PET-OMat-S (machine-learned potential) run on YGaSe2 [R-3m] finished: shear modulus (Hill average) = 24.18 GPa, Young's modulus (Hill average) = 59.77 GPa, elastic constant C11 = 72.75 GPa, elastic constant C12 = 19.37 GPa, elastic constant C13 = 24.02 GPa, elastic constant C33 = 59.56 GPa